DFT results

r²SCAN predicts that Ni8Si2B (C2/m) has an EFG V_zz (Si) of 2.10 ×10²¹ V/m², a (V_xx − V_yy)/V_zz at the Si site of 0.02, an EFG V_zz (B) of 0.70 ×10²¹ V/m², a (V_xx − V_yy)/V_zz at the B site of 0.48, a modulus of the boron nuclear quadrupole coupling e²Qq/h of 0.686 MHz and a highest ν_NQR(B) of 0.356 MHz.